## beryllium cadmium tin arsenide BeCdSn2As4 (I-4, No. 82)
DFT (r2SCAN) results
hole effective mass (harmonic mean over directions): 0.097 m0

## Ca2NF (Fd-3m)
DFT-LDA results
remark: doubtful
hole effective mass (harmonic mean over directions): 2.941 m0

## In2Al3P3As2 (Imm2)
DFT (r2SCAN) results
hole effective mass (harmonic mean over directions): 0.268 m0

## magnesium cadmium zinc telluride MgCdZn2Te4 (P3m1, No. 156)
vdW-DF2 results
hole effective mass (harmonic mean over directions): 0.225 m0

## palladium platinum tin sulfide PdPtSn2S8 (P-1, No. 2)
DFT-LDA results
remark: doubtful: the gap is so narrow that the bands may be inverted
hole effective mass (harmonic mean over directions): 0.332 m0

## Na2H2Cl3F (Pm, No. 6)
DFT-LDA results
remark: doubtful
hole effective mass (harmonic mean over directions): 2.540 m0

## rubidium sodium copper arsenide RbNaCuAs (Ama2, No. 40)
DFT (PBEsol) results
hole effective mass (harmonic mean over directions): 0.942 m0
G_VRH: 5.46 GPa
aggregate Young's modulus Y (VRH): 15.25 GPa
Γ-point frequency of the computational cell's topmost phonon branch: 286.5 cm⁻¹
polycrystalline Poisson's ratio ν (Hill average): 0.396
polycrystalline longitudinal sound velocity: 2.834 km/s

## PbGe11O16 (C222, No. 21)
DFT (r2SCAN) results
hole effective mass (harmonic mean over directions): 1.098 m0
ΔE_mix vs. P42/mbc Pb3O4 and P42/mbc Ge3O4: 99.13 meV atom⁻¹

## HgAlSCl (P3m1, No. 156)
r²SCAN+D3(BJ)-ATM results
remark: doubtful: it relaxed to a cell whose proportions differ from the given one's by over 8%
hole effective mass (harmonic mean over directions): 0.622 m0

## La2NiTiO6 (P21/c)
DFT (r2SCAN) results
remark: doubtful
hole effective mass (harmonic mean over directions): 0.941 m0

## magnesium pyrovanadate (C2/m, No. 12)
DFT (r2SCAN) results
hole effective mass (harmonic mean over directions): 2.252 m0

## RaAs2O6 (P-31m, No. 162)
DFT (PBEsol) results
hole effective mass (harmonic mean over directions): 2.135 m0
G_VRH: 53.99 GPa
aggregate Young's modulus Y (VRH): 139.5 GPa
C11: 237.8 GPa
C12: 90.83 GPa

## In3GaP3Sb (Amm2, No. 38)
DFT (r2SCAN) results
hole effective mass (harmonic mean over directions): 0.125 m0

## Ga2Al3As4Sb (Imm2)
r²SCAN+SOC results
hole effective mass (harmonic mean over directions): 0.190 m0

## cesium calcium selenide Cs2CaSe2 (Ibam, No. 72)
DFT-LDA results
hole effective mass (harmonic mean over directions): 1.119 m0

## Pb3S2Se (P21/m)
LAK results
remark: doubtful
hole effective mass (harmonic mean over directions): 0.172 m0

## LaSeO3F (P2_1/m, No. 11)
DFT (r2SCAN) results
hole effective mass (harmonic mean over directions): 2.218 m0

## Ag3AuC4N4S4 (P1, No. 1)
DFT (PBEsol) results
hole effective mass (harmonic mean over directions): 0.940 m0
ΔE_mix vs. C2/c AgCNS and C2/c AuCNS: 2.552 meV atom⁻¹

## hafnium titanium sulfide HfTiS4 (Imma, No. 74)
mBJ results
hole effective mass (harmonic mean over directions): 0.472 m0

## yttrium gallium iodide YGaI4 (C2/m, No. 12), 2D slab, 1-layer slab
rVV10 results
hole effective mass (harmonic mean over directions): 0.679 m0

## SnPb2TeO4Br2 (Amm2, No. 38)
MS2 results
hole effective mass (harmonic mean over directions): 1.246 m0

## magnesium scandium tin oxide MgSc2SnO6 (P-3m1, No. 164)
mBEEF results
hole effective mass (harmonic mean over directions): 2.071 m0

## tin platinum sulfide Sn2PtS6 (R-3, No. 148)
r²SCAN+D3(BJ) results
hole effective mass (harmonic mean over directions): 0.674 m0

## Cs2KInF4 (Cm)
TASK results
hole effective mass (harmonic mean over directions): 2.526 m0